| formula | symmetry | case | method | remark | surface formation energy [J/m2] |
|---|---|---|---|---|---|
| AlAu | C2/m | (312̄)-oriented surface | DFT-r2SCAN | - | 1.01 |
| CuPd₂ | Immm | (101)-oriented surface | DFT-r2SCAN | - | 1.53 |
| Al₂Be₃CdCu₂Hg₂Te₁₀ | C2 | (101)-oriented surface | r2SCAN+rVV10 | - | 0.46 |
| AlGeSi₄Ti₃ | Cmc2₁ | (001)-oriented surface | DFT-r2SCAN | - | 1.64 |
| CoNi₂V | Cmcm | (041)-oriented surface | DFT-r2SCAN | - | 2.78 |
| dibarium silicide | P6̄2m | (101̄1)-oriented surface | DFT-r2SCAN | - | 0.50 |
| palladium monoselenide | P4₂/mmc | (001)-oriented surface | DFT-r2SCAN | - | 0.53 |
| Ca₂Hf₃O₈ | P1̄ | (102̄)-oriented surface | DFT-r2SCAN | - | 1.01 |
| omeiite (As₂Os) | Pnnm | (001)-oriented surface | DFT-r2SCAN | - | 1.74 |
| Pb₂Rh | I4/mcm | (110)-oriented surface | DFT-r2SCAN | - | 0.49 |
| VO[BO2F(OH)] | P212121 | (001) surface | r2SCAN+U+rVV10 | perhaps lowered by a distortion | 0.46 |
| N₁₇Sc₁₅ | P4/mmm | (112)-oriented surface | r2SCAN+rVV10 | - | 1.49 |
| GaLiO₅Zn₃ | Pna2₁ | (120)-oriented surface | DFT-r2SCAN | - | 1.06 |
| Ca7LaW7SbO32 | P-4 | (102) surface | DFT-r2SCAN | - | 0.80 |
| Be₃GdHg₁₆PSe₁₉ | P1 | (101)-oriented surface | DFT-r2SCAN | - | 0.24 |
| BaBeO2 | Fmmm | (010) surface | DFT-r2SCAN | - | 0.06 |